First-principles data

r2SCAN predicts that Si₃N₄ [P6₃/m, #176] (β-Si₃N₄ prototype, uniaxial strain εzz with z ⊥ (0001), εxx = εyy = εxy = 0) has a true stress σ at a tensile strain of 1.2% of 6.70 GPa, a true stress σ at a tensile strain of 3% of 15.7 GPa, a true stress σ at a tensile strain of 6% of 28.9 GPa, a true stress σ at a tensile strain of 9% of 39.4 GPa, a true stress σ at a tensile strain of 12% of 47.8 GPa and a true stress σ at a tensile strain of 15% of 54.0 GPa.
r2SCAN gives SiO₂ [P3₁21, #152] (α-quartz structure, uniaxial tension along [2-1-10], all other stress components relaxed) (remark: past the peak, where the crystal may have given way; past the first instability in r2SCAN) a true stress σ at a tensile strain of 36.9% of 34.8 GPa.
RPBE predicts that BN [F-43m, #216] (stretched along [100], otherwise unconstrained) has a true stress σ at a tensile strain of 1% of 7.05 GPa, a true stress σ at a tensile strain of 2.5% of 17.6 GPa, a true stress σ at a tensile strain of 5% of 35.0 GPa, a true stress σ at a tensile strain of 7.5% of 51.8 GPa, a true stress σ at a tensile strain of 10% of 68.0 GPa and a true stress σ at a tensile strain of 12.5% of 83.3 GPa.
r2SCAN gives indium phosphide (InP) [F-43m, #216] (uniaxial tension along [111] superimposed on a constant hydrostatic pressure of 8 GPa, other stress components relaxed, stress and strain relative to the hydrostatic state) a true stress σ at a tensile strain of 15% of 18.2 GPa, a true stress σ at a tensile strain of 17.5% of 20.3 GPa, a true stress σ at a tensile strain of 20% of 21.8 GPa, a true stress σ at a tensile strain of 22.5% of 22.5 GPa, a true stress σ at a tensile strain of 23.8% of 22.6 GPa and a true stress σ at a tensile strain of 25% of 22.5 GPa.
RPBE predicts that Si [Fd-3m, #227] (stretched along [111], otherwise unconstrained) has a true stress σ at a tensile strain of 1% of 1.71 GPa, a true stress σ at a tensile strain of 2.5% of 4.18 GPa, a true stress σ at a tensile strain of 5% of 8.03 GPa, a true stress σ at a tensile strain of 7.5% of 11.4 GPa, a true stress σ at a tensile strain of 10% of 14.3 GPa and a true stress σ at a tensile strain of 12.5% of 16.5 GPa.
RPBE gives LiTaO3 [R3c] (LiNbO3-type structure, in tension along [10-10], other stresses relaxed) a true stress σ at a tensile strain of 1% of 1.69 GPa, a true stress σ at a tensile strain of 2.5% of 3.93 GPa, a true stress σ at a tensile strain of 3.8% of 5.44 GPa, a true stress σ at a tensile strain of 4.4% of 6.06 GPa, a true stress σ at a tensile strain of 5% of 6.56 GPa and a true stress σ at a tensile strain of 6.2% of 6.98 GPa.
RPBE predicts that intermetallic RuAl [Pm-3m, #221] (uniaxial tension along [100] superimposed on a constant hydrostatic pressure of 4 GPa, other stress components relaxed, stress and strain relative to the hydrostatic state) has a true stress σ at a tensile strain of 1% of 2.16 GPa, a true stress σ at a tensile strain of 2.5% of 5.20 GPa, a true stress σ at a tensile strain of 5% of 9.84 GPa, a true stress σ at a tensile strain of 7.5% of 13.9 GPa, a true stress σ at a tensile strain of 10% of 17.5 GPa and a true stress σ at a tensile strain of 12.5% of 20.4 GPa.
PBEsol gives titanium silicide (TiSi₂) [Fddd, #70] (C54-type, b < a < c setting, uniaxial deformation normal to the (100) plane, zero transverse strain) a true stress σ at a tensile strain of 1.2% of 3.86 GPa, a true stress σ at a tensile strain of 3% of 8.96 GPa, a true stress σ at a tensile strain of 6% of 15.6 GPa, a true stress σ at a tensile strain of 9% of 20.5 GPa, a true stress σ at a tensile strain of 12% of 23.7 GPa and a true stress σ at a tensile strain of 13.7% of 24.3 GPa.
RPBE gives C [Fd-3m] (in tension along [221], other stresses relaxed) a true stress σ at a tensile strain of 1% of 10.9 GPa, a true stress σ at a tensile strain of 2.5% of 25.9 GPa, a true stress σ at a tensile strain of 5% of 47.3 GPa, a true stress σ at a tensile strain of 7.5% of 64.3 GPa, a true stress σ at a tensile strain of 10% of 76.6 GPa and a true stress σ at a tensile strain of 12.5% of 83.1 GPa.
PBEsol predicts that aluminum nitride (AlN) [P6₃mc, #186] (hexagonal wurtzite, hydrostatic pressure held at 8 GPa, stretched along [2-1-10], other stresses kept at their hydrostatic values, stress and strain zeroed after pressurization) has a true stress σ at a tensile strain of 13.8% of 26.1 GPa.
PBEsol gives Rh [Fm-3m, #225] (stretched along [100], otherwise unconstrained) (remark: past the first instability in r2SCAN) a true stress σ at a tensile strain of 12.5% of 32.2 GPa, a true stress σ at a tensile strain of 15% of 34.5 GPa, a true stress σ at a tensile strain of 17.5% of 36.0 GPa, a true stress σ at a tensile strain of 20% of 37.2 GPa, a true stress σ at a tensile strain of 22.5% of 38.3 GPa and a true stress σ at a tensile strain of 25% of 39.2 GPa.
r2SCAN predicts that TiN [Fm-3m] (under a constant hydrostatic tension of 2 GPa, in tension along [111], other stresses relaxed, stress and strain counted from the hydrostatic state) (remark: past the first instability in r2SCAN) has a true stress σ at a tensile strain of 15% of 59.9 GPa, a true stress σ at a tensile strain of 17.5% of 68.0 GPa, a true stress σ at a tensile strain of 20% of 75.4 GPa, a true stress σ at a tensile strain of 22.5% of 82.1 GPa, a true stress σ at a tensile strain of 25% of 88.1 GPa and a true stress σ at a tensile strain of 27.5% of 93.4 GPa.
PBEsol gives In [I4/mmm, #139] (body-centred tetragonal structure, in tension along [110], other stresses relaxed) (remark: in r2SCAN the structure is unstable, or nearly so, even before it's strained; so low a stress is rough, and there may be a later peak) a true stress σ at a tensile strain of 0.5% of 0.05 GPa, a true stress σ at a tensile strain of 1% of 0.09 GPa, a true stress σ at a tensile strain of 1.37% of 0.10 GPa, a true stress σ at a tensile strain of 1.74% of 0.11 GPa, a true stress σ at a tensile strain of 1.93% of 0.11 GPa and a true stress σ at a tensile strain of 2.1% of 0.11 GPa.
PBEsol predicts that SiC [P6₃mc, #186] (4H phase, stretched in the [10-11] direction, transverse and shear stresses relaxed) has a true stress σ at a tensile strain of 1% of 4.32 GPa, a true stress σ at a tensile strain of 2.5% of 10.6 GPa, a true stress σ at a tensile strain of 5% of 20.2 GPa, a true stress σ at a tensile strain of 7.5% of 28.9 GPa, a true stress σ at a tensile strain of 10% of 36.3 GPa and a true stress σ at a tensile strain of 12.5% of 42.6 GPa.
RPBE predicts that W [Im-3m, #229] (uniaxial tension along [100] superimposed on a constant hydrostatic pressure of 8 GPa, other stress components relaxed, stress and strain relative to the hydrostatic state) has a true stress σ at a tensile strain of 15% of 29.5 GPa, a true stress σ at a tensile strain of 16.2% of 29.0 GPa and a true stress σ at a tensile strain of 17.5% of 28.1 GPa.
PBEsol predicts that molybdenum silicide (MoSi₂) [I4/mmm, #139] (C11b lattice, tensile axis [100], 8 GPa isotropic pressure maintained, all other σij relaxed, σ and ε taken from the pressurized state) has a true stress σ at a tensile strain of 1% of 3.93 GPa, a true stress σ at a tensile strain of 2.5% of 9.56 GPa, a true stress σ at a tensile strain of 5% of 18.2 GPa, a true stress σ at a tensile strain of 7.5% of 25.6 GPa, a true stress σ at a tensile strain of 10% of 32.0 GPa and a true stress σ at a tensile strain of 12.5% of 37.2 GPa.
r2SCAN gives Ge [Fd-3m] (in tension along [100], other stresses relaxed) a true stress σ at a tensile strain of 30% of 17.4 GPa.
PBEsol predicts that lithium niobium oxide (LiNbO₃) [R3c, #161] (LiNbO₃ structure, under uniaxial tensile stress along [10-10]) has a true stress σ at a tensile strain of 12.5% of 8.50 GPa.
PBEsol gives Au [Fm-3m] (in tension along [100], other stresses relaxed) (remark: past the first instability in r2SCAN) a true stress σ at a tensile strain of 25% of 15.7 GPa, a true stress σ at a tensile strain of 27.5% of 16.3 GPa, a true stress σ at a tensile strain of 30% of 16.7 GPa, a true stress σ at a tensile strain of 32.5% of 16.7 GPa, a true stress σ at a tensile strain of 35% of 16.4 GPa and a true stress σ at a tensile strain of 37.5% of 15.9 GPa.
r2SCAN predicts that ZnO [P63mc] (wurtzite structure, in tension along [2-1-10], other stresses relaxed) has a true stress σ at a tensile strain of 1% of 1.21 GPa, a true stress σ at a tensile strain of 2.5% of 2.93 GPa, a true stress σ at a tensile strain of 5% of 5.71 GPa, a true stress σ at a tensile strain of 7.5% of 8.42 GPa, a true stress σ at a tensile strain of 10% of 10.9 GPa and a true stress σ at a tensile strain of 12.5% of 13.2 GPa.
RPBE gives Cu [Fm-3m, #225] (stretched along [210], otherwise unconstrained) a true stress σ at a tensile strain of 10% of 4.36 GPa.
r2SCAN predicts that AlAs [F-43m] (in tension along [100], other stresses relaxed) has a true stress σ at a tensile strain of 15% of 14.6 GPa, a true stress σ at a tensile strain of 17.5% of 17.0 GPa, a true stress σ at a tensile strain of 20% of 19.3 GPa, a true stress σ at a tensile strain of 22.5% of 21.4 GPa, a true stress σ at a tensile strain of 25% of 23.3 GPa and a true stress σ at a tensile strain of 27.5% of 24.7 GPa.
RPBE predicts that gallium nitride (GaN) [P6₃mc, #186] (WZ, [10-11] tension, other σij = 0) has a true stress σ at a tensile strain of 15% of 28.5 GPa, a true stress σ at a tensile strain of 16.4% of 29.2 GPa, a true stress σ at a tensile strain of 17.5% of 29.0 GPa and a true stress σ at a tensile strain of 18.1% of 27.9 GPa.
RPBE gives WSi2 [I4/mmm] (C11b structure, in uniaxial strain normal to (110), lateral lattice held) a true stress σ at a tensile strain of 1.2% of 5.21 GPa, a true stress σ at a tensile strain of 3% of 12.1 GPa, a true stress σ at a tensile strain of 6% of 21.3 GPa and a true stress σ at a tensile strain of 9% of 28.1 GPa.
PBEsol predicts that intermetallic TaAl₃ [I4/mmm, #139] (D022 structure, in tension along [110], other stresses relaxed) has a true stress σ at a tensile strain of 15% of 23.2 GPa, a true stress σ at a tensile strain of 17.5% of 23.8 GPa, a true stress σ at a tensile strain of 20% of 23.5 GPa and a true stress σ at a tensile strain of 22.5% of 22.0 GPa.
r2SCAN predicts that Mo [Im-3m] (under a constant hydrostatic pressure of 4 GPa, in tension along [111], other stresses relaxed, stress and strain counted from the hydrostatic state) has a true stress σ at a tensile strain of 1% of 2.73 GPa, a true stress σ at a tensile strain of 2.5% of 6.60 GPa, a true stress σ at a tensile strain of 5% of 12.2 GPa, a true stress σ at a tensile strain of 7.5% of 16.9 GPa, a true stress σ at a tensile strain of 10% of 20.6 GPa and a true stress σ at a tensile strain of 12.5% of 23.3 GPa.
RPBE predicts that Al [Fm-3m, #225] (uniaxial tension along [111] superimposed on a constant hydrostatic pressure of 4 GPa, other stress components relaxed, stress and strain relative to the hydrostatic state) has a true stress σ at a tensile strain of 1% of 1.07 GPa, a true stress σ at a tensile strain of 2.5% of 2.56 GPa, a true stress σ at a tensile strain of 5% of 4.79 GPa, a true stress σ at a tensile strain of 7.5% of 6.75 GPa, a true stress σ at a tensile strain of 10% of 8.43 GPa and a true stress σ at a tensile strain of 12.5% of 9.85 GPa.
RPBE gives GaAs [F-43m] (under a constant hydrostatic pressure of 8 GPa, in tension along [100], other stresses relaxed, stress and strain counted from the hydrostatic state) a true stress σ at a tensile strain of 1% of 0.80 GPa, a true stress σ at a tensile strain of 2.5% of 2.07 GPa, a true stress σ at a tensile strain of 5% of 4.29 GPa, a true stress σ at a tensile strain of 7.5% of 6.67 GPa, a true stress σ at a tensile strain of 10% of 9.07 GPa and a true stress σ at a tensile strain of 12.5% of 11.5 GPa.
PBEsol predicts that Nb [Im-3m, #229] (stretched along [110], otherwise unconstrained) has a true stress σ at a tensile strain of 12.5% of 13.4 GPa.
PBEsol gives Ta [Im-3m, #229] (stretched along [110], otherwise unconstrained) (remark: past the first instability in r2SCAN) a true stress σ at a tensile strain of 10% of 14.7 GPa, a true stress σ at a tensile strain of 12.5% of 18.5 GPa, a true stress σ at a tensile strain of 15% of 22.1 GPa, a true stress σ at a tensile strain of 17.5% of 25.3 GPa, a true stress σ at a tensile strain of 20% of 28.1 GPa and a true stress σ at a tensile strain of 22.5% of 30.6 GPa.
PBEsol predicts that NbN [Fm-3m] (in tension along [111], other stresses relaxed) (remark: in r2SCAN the structure is unstable, or nearly so, even before it's strained) has a true stress σ at a tensile strain of 27.5% of 64.9 GPa, a true stress σ at a tensile strain of 30% of 71.6 GPa, a true stress σ at a tensile strain of 32.5% of 78.0 GPa, a true stress σ at a tensile strain of 35% of 84.0 GPa, a true stress σ at a tensile strain of 37.5% of 89.3 GPa and a true stress σ at a tensile strain of 40% of 93.8 GPa.
PBEsol gives Ir [Fm-3m, #225] (uniaxial tension along [100] superimposed on a constant hydrostatic pressure of 8 GPa, other stress components relaxed, stress and strain relative to the hydrostatic state) (remark: past the first instability in r2SCAN) a true stress σ at a tensile strain of 12.5% of 48.6 GPa, a true stress σ at a tensile strain of 15% of 52.5 GPa, a true stress σ at a tensile strain of 17.5% of 55.5 GPa, a true stress σ at a tensile strain of 20% of 57.3 GPa, a true stress σ at a tensile strain of 22.5% of 58.1 GPa and a true stress σ at a tensile strain of 25% of 58.8 GPa.